Relaxed structures from a DFT study of the aqueous cleavage of the B-O bond of B(OH)F-OSi(OH)3 (a cluster model of borosilicate glass) by two HF; 3 further explicit waters, its parts already together

They can include metastable forms and fragments. Learned potentials proposed many of the starting structures.

The reactants' complex (1 B, 3 F, 12 H, 8 O and 1 Si atoms, singlet), relaxed in B3LYP-D4 in a continuum of water:
25
pbc="F F F"
O -1.779 1.187 -2.821
Si -0.841 0.428 -1.729
O -1.403 -1.091 -1.683
O -0.854 1.159 -0.262
O 0.722 0.517 -2.22
B 1.953 -0.012 -1.988
O 2.258 -1.092 -1.247
F 2.992 0.625 -2.585
F 0.278 -2.4 -0.198
F 1.794 0.066 2.525
O -2.272 0.006 1.73
O 1.393 1.87 1.028
O -0.154 -1.568 2.002
H -1.678 2.141 -2.956
H -0.859 -1.718 -1.135
H -1.457 0.812 0.443
H 0.603 -0.961 2.245
H 1.645 0.869 1.851
H 1.501 -1.591 -0.836
H -2.498 0.549 2.503
H -3.093 -0.452 1.484
H 2.111 1.968 0.382
H 0.575 1.644 0.506
H 0.043 -1.958 1.011
H -0.98 -0.998 1.949

The products' complex (1 B, 3 F, 12 H, 8 O and 1 Si atoms, singlet), relaxed in B3LYP-D4 in a continuum of water:
25
pbc="F F F"
O 0.186 -0.019 1.794
Si -1.365 0.449 1.557
O -1.519 1.604 0.428
O -2.288 -0.81 1.022
O -1.846 0.977 3.024
B 1.608 -1.583 -1.282
O 0.577 -0.672 -1.865
F 1.298 -1.851 0.08
F 2.845 -0.95 -1.369
F 1.584 -2.779 -1.998
O -1.827 -1.464 -1.618
O 2.198 1.85 1.083
O 0.695 1.789 -1.125
H 0.557 -0.71 1.206
H -0.772 1.76 -0.202
H -2.077 -1.311 -0.676
H -0.402 -0.995 -1.77
H 0.873 2.462 -1.801
H 0.644 0.311 -1.591
H -1.88 -2.424 -1.748
H 1.594 1.202 1.505
H 3.058 1.404 1.039
H -2.421 -1.576 1.603
H -2.695 1.437 3.109
H 1.376 1.901 -0.404

An intermediate (1 B, 3 F, 12 H, 8 O and 1 Si atoms, singlet), relaxed in B3LYP-D4 in a continuum of water:
25
pbc="F F F"
O -0.011 1.425 -1.93
Si -1.019 0.153 -1.771
O -1.821 -0.024 -3.186
O -2.187 0.392 -0.627
O -0.264 -1.175 -1.26
B 1.063 -1.702 -1.218
O 1.838 -1.143 -0.02
F 1.821 -1.363 -2.354
F 1.04 -3.094 -1.038
F 1.879 1.393 -0.063
O -1.279 0.328 1.942
O 0.644 2.027 1.873
O 0.637 -1.635 2.189
H 0.724 1.507 -1.275
H -1.317 0.007 -4.013
H -1.717 0.333 1.054
H 1.38 -1.373 0.872
H 1.223 1.759 0.983
H 1.928 -0.135 -0.042
H -0.163 1.395 1.933
H -1.978 0.465 2.601
H 0.302 2.931 1.762
H -2.848 1.086 -0.777
H 0.265 -2.531 2.204
H -0.139 -1.026 2.16

An intermediate (1 B, 3 F, 12 H, 8 O and 1 Si atoms, singlet), relaxed in B3LYP-D4 in a continuum of water:
25
pbc="F F F"
O -0.292 1.119 -2.129
Si -1.263 -0.08 -1.592
O -2.221 -0.537 -2.834
O -2.298 0.427 -0.403
O -0.446 -1.271 -0.886
B 0.863 -1.846 -0.95
O 1.746 -1.101 0.02
F 1.43 -1.753 -2.246
F 0.838 -3.201 -0.56
F 1.854 1.22 -0.41
O -1.221 0.838 1.974
O 0.459 2.663 1.404
O 0.352 -1.105 2.456
H 0.511 1.31 -1.599
H -1.82 -0.71 -3.699
H -1.693 0.666 1.103
H 1.841 0.151 -0.197
H 1.016 2.926 2.153
H 2.637 -1.483 0.082
H -0.635 0.009 2.182
H -0.556 1.611 1.791
H 1.059 2.199 0.776
H -2.972 1.089 -0.623
H -0.088 -1.965 2.548
H 0.898 -1.176 1.639

The reactants' complex (1 B, 3 F, 12 H, 8 O and 1 Si atoms, singlet), relaxed in B3LYP-D4 in a continuum of water:
25
pbc="F F F"
O -1.076 1.361 -2.937
Si -0.729 0.44 -1.639
O -1.431 -1.022 -1.757
O -1.267 1.304 -0.359
O 0.883 0.265 -1.446
B 1.98 -0.509 -1.627
O 2.936 -0.68 -0.691
F 2.164 -1.13 -2.816
F 0.082 -2.724 -0.342
F 2.045 0.41 1.629
O -2.251 -0.117 1.69
O 0.76 2.334 1.129
O 0.112 -1.527 1.72
H -0.765 1.077 -3.81
H -0.978 -1.762 -1.289
H -1.715 0.807 0.377
H 0.827 -0.852 1.719
H 1.461 1.298 1.418
H 2.706 -0.253 0.164
H -2.464 0.396 2.487
H -3.037 -0.66 1.516
H -0.019 2.038 0.584
H 0.394 2.731 1.937
H 0.118 -2.203 0.573
H -0.737 -1.023 1.77
